Relaxed structures from a DFT study of P substituting for Ru at the Σ9 (221)[1-10] symmetric tilt grain boundary in CsCl-type RuAl

They can include metastable forms and reference structures, such as a clean host or a free molecule. Learned potentials proposed many of the starting structures, and made any amorphous part.

A slab (Al72PRu71, net moment 3.2 μB), relaxed in r2SCAN with the first 21 atoms held:
144
Lattice="6.328 6.328 0 -6.328 6.328 0 0 0 36.23" pbc="T T F"
Al -2.109 6.254 15.664
Al 2.109 6.254 15.664
Al 0 12.582 15.664
Ru -4.219 7.867 16.067
Ru 0 7.867 16.067
Ru 4.219 7.867 16.067
Ru -2.109 4.2 17.331
Ru 2.109 4.2 17.331
Al -4.219 5.71 17.33
Al 0 5.71 17.33
Al 4.219 5.71 17.33
Ru 0 10.528 17.331
Al 0 2.807 17.37
Al -2.109 9.135 17.37
Al 2.109 9.135 17.37
Ru -4.219 7.859 18.601
Ru 0 7.859 18.601
Ru 4.219 7.859 18.601
Al -2.109 6.256 18.995
Al 2.109 6.256 18.995
Al 0 12.584 18.995
Ru -4.405 4.807 6.366
Ru 4.403 4.807 6.366
Ru 0 4.997 6.493
P -0.001 9.984 6.489
Al -2.183 6.399 6.813
Al 2.181 6.398 6.813
Al -0.001 12.587 6.968
Ru -0.001 7.804 7.159
Ru -4.269 7.673 7.269
Ru 4.266 7.674 7.268
Al -0.001 2.722 7.788
Al -2.163 9.104 7.795
Al 2.161 9.105 7.797
Ru -2.07 4.204 8.059
Ru 2.067 4.203 8.058
Al -4.196 5.6 8.741
Al 4.194 5.6 8.741
Al -0.001 5.649 8.842
Ru -2.103 7.053 9.249
Ru 2.102 7.053 9.248
Ru -0.001 0.683 9.342
Al -2.111 2.121 9.721
Al 2.11 2.12 9.721
Al 0 8.431 9.722
Ru 0 3.499 10.223
Ru -2.117 9.835 10.234
Ru 2.116 9.835 10.235
Al -2.099 4.904 10.656
Al 2.098 4.904 10.656
Al -0.001 11.211 10.756
Ru -4.227 6.314 11.18
Ru 0 6.327 11.221
Ru 4.227 6.314 11.179
Al 0 1.436 11.813
Al -2.112 7.744 11.771
Al 2.112 7.744 11.771
Ru -2.11 2.816 12.227
Ru 2.109 2.816 12.226
Ru -0.001 9.131 12.222
Al -0.001 4.188 12.686
Al -2.105 10.524 12.701
Al 2.103 10.524 12.702
Ru -2.11 5.625 13.169
Ru 2.108 5.625 13.169
Ru -0.001 11.961 13.193
Al -4.214 7.004 13.627
Al -0.001 7.004 13.647
Al 4.212 7.003 13.627
Ru 0.001 2.108 14.394
Ru -2.116 8.434 14.392
Ru 2.116 8.434 14.392
Al -2.107 3.609 14.673
Al 2.108 3.61 14.672
Al 0 9.932 14.674
Ru -4.219 4.897 15.143
Ru 0 4.896 15.142
Ru 4.219 4.897 15.142
Ru -4.218 4.891 19.519
Ru 0 4.891 19.519
Ru 4.218 4.891 19.519
Al -2.109 3.608 19.982
Al 2.109 3.608 19.982
Al 0 9.935 19.982
Ru 0 2.098 20.278
Ru -2.109 8.425 20.279
Ru 2.109 8.426 20.279
Al -4.219 6.988 21.03
Al 0 6.989 21.03
Al 4.218 6.988 21.03
Ru -2.11 5.624 21.489
Ru 2.109 5.624 21.49
Ru -0.001 11.952 21.489
Al 0 4.188 21.976
Al -2.11 10.516 21.976
Al 2.109 10.516 21.976
Ru -2.11 2.798 22.42
Ru 2.11 2.798 22.42
Ru 0 9.126 22.42
Al 0 1.427 22.899
Al -2.109 7.755 22.899
Al 2.109 7.755 22.899
Ru -4.219 6.322 23.477
Ru -0.001 6.322 23.477
Ru 4.218 6.322 23.477
Al -2.109 4.882 23.955
Al 2.109 4.882 23.955
Al 0 11.21 23.955
Ru 0 3.507 24.444
Ru -2.109 9.835 24.444
Ru 2.109 9.835 24.444
Al -2.109 2.123 24.914
Al 2.11 2.123 24.914
Al 0 8.451 24.914
Ru 0.001 0.68 25.411
Ru -2.109 7.008 25.411
Ru 2.11 7.008 25.411
Al -4.218 5.586 25.973
Al 0 5.586 25.973
Al 4.219 5.586 25.973
Ru -2.109 4.217 26.448
Ru 2.109 4.217 26.448
Ru 0 10.545 26.448
Al 0 2.788 26.904
Al -2.109 9.116 26.904
Al 2.109 9.116 26.904
Ru -4.219 7.711 27.359
Ru 0 7.711 27.359
Ru 4.218 7.711 27.359
Al 0 0.001 27.902
Al -2.11 6.328 27.902
Al 2.109 6.328 27.902
Ru -4.219 4.895 28.494
Ru 0 4.895 28.494
Ru 4.218 4.895 28.494
Al -2.109 3.473 28.871
Al 2.109 3.473 28.871
Al 0 9.801 28.871
Ru 0 2.109 29.372
Ru -2.109 8.437 29.372
Ru 2.11 8.437 29.372
Al -4.219 7.091 29.735
Al 0 7.091 29.735
Al 4.218 7.091 29.735

A slab (Al72PRu71, net moment 5.2 μB), relaxed in r2SCAN with the first 21 atoms held:
144
Lattice="6.328 6.328 0 -6.328 6.328 0 0 0 36.23" pbc="T T F"
Al -2.109 6.254 15.664
Al 2.109 6.254 15.664
Al 0 12.582 15.664
Ru -4.219 7.867 16.067
Ru 0 7.867 16.067
Ru 4.219 7.867 16.067
Ru -2.109 4.2 17.331
Ru 2.109 4.2 17.331
Al -4.219 5.71 17.33
Al 0 5.71 17.33
Al 4.219 5.71 17.33
Ru 0 10.528 17.331
Al 0 2.807 17.37
Al -2.109 9.135 17.37
Al 2.109 9.135 17.37
Ru -4.219 7.859 18.601
Ru 0 7.859 18.601
Ru 4.219 7.859 18.601
Al -2.109 6.256 18.995
Al 2.109 6.256 18.995
Al 0 12.584 18.995
Ru 0.106 4.962 6.457
Ru 4.113 4.962 6.457
P -4.216 5.127 6.484
Al 2.109 6.499 6.776
Al -2.046 6.376 6.864
Al 6.266 6.375 6.863
Ru -4.219 7.593 7.234
Ru 0.009 7.705 7.268
Ru 4.208 7.704 7.269
Al -0.004 2.721 7.762
Al -2.108 9.05 7.763
Al 2.109 9.123 7.754
Ru 2.107 4.222 8.023
Ru -2.124 4.19 8.082
Ru 0.012 10.518 8.083
Al -0.014 5.644 8.82
Al 4.23 5.643 8.821
Al -4.219 5.626 8.876
Ru 0.009 0.677 9.28
Ru -2.119 7.005 9.281
Ru 2.109 7.02 9.269
Al -2.104 2.105 9.743
Al 2.108 2.114 9.708
Al -0.006 8.433 9.743
Ru 0 3.5 10.197
Ru -2.111 9.828 10.197
Ru 2.109 9.816 10.198
Al -2.112 4.869 10.677
Al 2.109 4.885 10.665
Al 0.002 11.197 10.677
Ru -4.218 6.327 11.239
Ru 0.001 6.319 11.225
Ru 4.218 6.319 11.226
Al -0.002 1.437 11.771
Al -2.107 7.764 11.772
Al 2.109 7.759 11.77
Ru -2.108 2.809 12.236
Ru 2.109 2.813 12.216
Ru -0.002 9.137 12.236
Al 0.001 4.181 12.683
Al -2.111 10.509 12.684
Al 2.109 10.507 12.681
Ru -2.111 5.631 13.167
Ru 2.108 5.631 13.166
Ru 0 11.96 13.167
Al 0.001 7.005 13.649
Al 4.217 7.005 13.649
Al -4.219 7.015 13.653
Ru 0 2.11 14.399
Ru -2.109 8.437 14.398
Ru 2.11 8.436 14.4
Al -2.11 3.613 14.676
Al 2.11 3.61 14.666
Al 0.001 9.941 14.676
Ru -4.219 4.897 15.139
Ru 0.001 4.894 15.14
Ru 4.218 4.895 15.14
Ru -4.219 4.89 19.518
Ru 0 4.89 19.518
Ru 4.218 4.891 19.518
Al -2.11 3.608 19.982
Al 2.109 3.608 19.982
Al 0 9.936 19.982
Ru 0 2.098 20.278
Ru -2.11 8.425 20.278
Ru 2.109 8.425 20.278
Al -4.219 6.988 21.029
Al -0.001 6.988 21.029
Al 4.218 6.988 21.029
Ru -2.11 5.624 21.489
Ru 2.108 5.624 21.489
Ru -0.001 11.952 21.489
Al -0.001 4.188 21.975
Al -2.11 10.516 21.975
Al 2.109 10.516 21.975
Ru -2.11 2.798 22.42
Ru 2.109 2.798 22.42
Ru 0 9.126 22.42
Al 0 1.427 22.899
Al -2.11 7.755 22.899
Al 2.109 7.755 22.899
Ru -4.219 6.322 23.477
Ru -0.001 6.322 23.477
Ru 4.218 6.322 23.477
Al -2.11 4.882 23.954
Al 2.109 4.882 23.955
Al 0 11.21 23.954
Ru 0 3.507 24.443
Ru -2.11 9.835 24.443
Ru 2.109 9.835 24.443
Al -2.109 2.123 24.914
Al 2.109 2.123 24.914
Al 0 8.451 24.914
Ru 0 0.68 25.41
Ru -2.109 7.008 25.411
Ru 2.11 7.008 25.411
Al -4.219 5.586 25.973
Al 0 5.586 25.973
Al 4.219 5.586 25.973
Ru -2.11 4.217 26.447
Ru 2.109 4.217 26.447
Ru 0 10.545 26.447
Al 0 2.788 26.903
Al -2.11 9.116 26.903
Al 2.109 9.116 26.903
Ru -4.219 7.711 27.359
Ru 0 7.711 27.359
Ru 4.218 7.711 27.359
Al -0.001 0.001 27.901
Al -2.11 6.329 27.901
Al 2.109 6.329 27.901
Ru -4.22 4.895 28.494
Ru -0.001 4.895 28.494
Ru 4.218 4.895 28.494
Al -2.11 3.473 28.87
Al 2.109 3.473 28.87
Al 0 9.801 28.87
Ru 0 2.109 29.372
Ru -2.109 8.437 29.372
Ru 2.109 8.437 29.372
Al -4.219 7.091 29.735
Al -0.001 7.091 29.735
Al 4.218 7.091 29.735
